{"compound": "Ag3TeSe4", "space_group": "Pmn21", "system": "(010) surface, 14.5 Å film", "method": "HSE06", "N(E) within ~0.2 eV of EF [states/eV per atom]": 0.317}
{"compound": "MgCrO4", "space_group": "C2/m", "system": "neutral O vacancy (site 2 of 5), 24-atom cell", "method": "PBEsol+U", "net magnetic moment of the simulation cell (spin only) [μB]": 2, "largest local spin magnetic moment μ_spin [μB]": 2.239}